Formula, Symmetry, Case, Theory, Remark, Substitution energy [eV]
BiAlO3, P4mm, "Ge substituting for Bi, 1 in 8", r2SCAN, -, 1.37
LiCu2TaSe4, P-42m, "W substituting for Ta, 1 in 4", MACE-MPA-0+D3(BJ) (machine-learned potential), -, 1.33
AgAl₆, R-3m, "Li replacing Ag, 1/4 substitution", SOGGA, -, -0.22
Ti₄CuAl₃, P4/mmm, "Ge replacing Al (site 2 of 2), 1/12 substitution", r2SCAN, -, -0.16
AgSn₂Sb, R-3m, "Bi replacing Sn, 1/14 substitution", BEEF-vdW, doubtful: it includes the strain energy of another functional's geometry, 0.07
ferroelectric LiNbO3, R3c, "Zn substituting for Nb, 1 in 8", r2SCAN, -, 10.98
Ir₃InB, R-3m, "Mg replacing In, 1/7 substitution", MACE-MPA-0 (machine-learned potential), -, -1.10
SrB₂PtO₆, R-3, "Ge replacing B, 1/8 substitution", MACE-MPA-0 (machine-learned potential), -, 2.41
Mg3Cd3SSe5, Cm, "Bi substituting for Mg (site 2 of 3), 1 in 9", AM05, doubtful: it includes the strain energy of another functional's geometry, 3.30
GaBNP, -, "Zn replacing Ga in a sheet, 1/8 substitution", PET-OMat-S+D3(BJ) (machine-learned potential), -, 0.65
SrSiO3, Pm-3m, "Zr substituting for Sr, 1 in 8", r2SCAN-L, doubtful: it includes the strain energy of another functional's geometry, 4.25
ZrNb₂N₃, P-6m2, "C replacing N (site 1 of 3), 1/24 substitution", OFR2, doubtful: it includes the strain energy of another functional's geometry, 1.64
rock-salt SnTe, Fm-3m, "Bi substituting for Te, 1 in 16", PET-MAD-S 1.6 (machine-learned potential), -, 0.94
Ag₂SiS₃, Cmc2₁, "Ga replacing Si, 1/6 substitution", LDA, doubtful: it includes the strain energy of another functional's geometry, 0.30
ordered Cd₀.₂Hg₀.₈Te, I-4, "As replacing Te (next to 4 Hg), 1/15 substitution", LDA, -, 0.87
rocksalt tantalum monocarbide, Fm-3m, "S replacing C, 1/27 substitution", PBEsol, -, 1.27
Pd₄Zn₂GaSn, P4/mmm, "Al replacing Zn (14-fold site), 1/8 substitution", PBEsol, -, -0.46
ilmenite-type zinc tin trioxide, -, "Hf replacing Zn, 1/8 substitution", HSE06, doubtful: two programs disagree under PBEsol, -3.44
In2Ge2O7, Fd-3m, "Rh substituting for In, 1 in 8", mBEEF, doubtful: it includes the strain energy of another functional's geometry, 3.62
Y₇Ga₃N₂, P2/m, "Sn replacing Ga (16-fold site), 1/6 substitution", r2SCAN, -, -0.65
ZrNiSi, Imm2, "Hf substituting for Zr (site 1 of 2), 1 in 8", SevenNet-l3i5 (machine-learned potential), -, 0.06
CrCo₇, Fm-3m, "Mo replacing Cr, 1/4 substitution", r2SCAN+rVV10, -, 0.10
SrSn2, P-3m1, "Pb substituting for Sn, 1 in 18", vdW-DF3-opt1, doubtful: it includes the strain energy of another functional's geometry, 0.28
Ba2CaAu, P4/mmm, "Cu substituting for Au, 1 in 8", HSE06, -, 1.45
alpha-ditantalum carbide, -, "Re replacing Ta, 1/18 substitution", r2SCAN, -, 1.37
γ-gallium(II) selenide, R3m, "Mg replacing Ga (site 1 of 2), 1/14 substitution", LDA, doubtful: it includes the strain energy of another functional's geometry, 0.03
LiNbO2, P63/mmc, "Se substituting for O, 1 in 16", PBEsol, -, 5.09
GaAlPAs, P3m1, "Ge replacing P, 1/9 substitution", PBEsol+D3, doubtful: it includes the strain energy of another functional's geometry, 1.88
NbW₄Mo, C2/m, "Zr replacing W (next to 2 Mo, 1 Nb and 5 W), 1/24 substitution", r2SCAN, -, 0.42
Mg2Ir5ZnB2, P4/mbm, "Pt substituting for Ir (14-fold site), 1 in 20", PET-OMat-S (machine-learned potential), -, -0.58
wolframite-type zinc molybdenum oxide, -, "Ti replacing Zn, 1/4 substitution", r2SCAN, -, -3.32
gold monoiodide, Cmme, "Cl replacing I, 1/16 substitution", LDA, doubtful: it includes the strain energy of another functional's geometry, -0.08